Simulation summary

Cl8 Cr1 Ge2 Tl1 [P-3]
functional: r2SCAN+U+rVV10
effective mass of electrons: 3.70 m₀